Calculated properties

| Formula | Symmetry | System | Theory | Surface energy γ [J m⁻²] |
|---|---|---|---|---|
| orthorhombic AlGaBAs3 | Imm2 | (100) surface plane, thickness t = 5.6 Å | MACE-MPA-0 (machine-learned potential) | 0.52 |